Computed values

r2SCAN predicts that interstitial H (charge -1; with two electrons trapped on metals) in am-In2O3 (remark: not checked against measurements; a learned potential made the glass; with the core hole its sign may differ; most sites may ionize in a larger cell; some sites aren't minima in HSE06; most sites include a lasting rearrangement of the glass; most sites are probably less stable than at charge +1) has a 1σ scatter in the initial-state O 1s XPS binding-energy shift among 35 sites, each averaged over the O within 4 Å of the defect other than hydroxyl O, relative to the same atoms without it of 0.10 eV.

r2SCAN predicts that interstitial H (charge -1; with two electrons trapped on metals) in amorphous Ga-Zn oxide (Ga:Zn = 2:1) (remark: not checked against measurements; a learned potential made the glass; with the core hole its sign may differ; some sites may ionize in a larger cell; some sites aren't minima in HSE06; most sites include a lasting rearrangement of the glass) has a 1σ scatter in the initial-state O 1s XPS binding-energy shift among 34 sites, each averaged over the O within 4 Å of the defect other than hydroxyl O, relative to the same atoms without it of 0.12 eV.